DFT results

Compound  Space group  Case  Method  Result
wurtzite aluminium nitride  P6<sub>3</sub>mc, #186  Os<sub>Al</sub> center, charge -2, spin 3/2, about C3v symmetry, nucleus: N with 4 Al at 1.87 to 1.91 Å, 3.51 Å from the atom with the most spin, mean of 6 alike  DD-PBE0 on HSE06 geometries  a<sub>iso</sub>(¹⁴N) 1.55 MHz; ¹⁴N anisotropic hyperfine constant b (A∥ = a + 2b) 0.29 MHz; ¹⁴N nuclear quadrupole coupling constant -0.09 MHz; net unpaired spin inside the atomic Voronoi polyhedron 0.021 electrons
wurtzite GaN  P63mc  F on N's site next to Mn on Ga's site, charge +2, spin 2, about Cs symmetry, nucleus: N with 1 Mn at 1.92 Å and 3 Ga at 1.97 to 1.98 Å, 1.92 Å from the atom with the most spin  PBEsol on HSE06 geometries  a<sub>iso</sub>(¹⁴N) -1.83 MHz; ¹⁴N anisotropic hyperfine constant b (A∥ = a + 2b) -1.04 MHz; ¹⁴N nuclear quadrupole coupling constant 0.72 MHz; net unpaired spin inside the atomic Voronoi polyhedron 0.009 electrons
BN (boron nitride)  F-43m, #216  Be<sub>B</sub>-Mg<sub>B</sub> complex, charge -1, spin 1/2, about Cs symmetry, nucleus: N with 4 B at 1.54 to 1.57 Å, 2.31 Å from the atom with the most spin, mean of 2 alike  HSE06 hybrid DFT  a<sub>iso</sub>(¹⁴N) 6.81 MHz; ¹⁴N anisotropic hyperfine constant b (A∥ = a + 2b) 3.71 MHz; ¹⁴N nuclear quadrupole coupling constant 0.40 MHz; asymmetry parameter η 0.50; net unpaired spin inside the atomic Voronoi polyhedron 0.057 electrons; spin-up minus spin-down s occupation in the atom's PAW sphere 0.003 electrons